Computed values

## BiUTe (P4/nmm, #129), +2% biaxial strain in the (001) plane
HSE06 hybrid DFT results
mean density of states in a window of roughly ±0.2 eV centred on EF: 0.275 states/eV per atom
spin polarization near EF: 37.97 %
maximum atom-resolved spin moment: 2.708 μB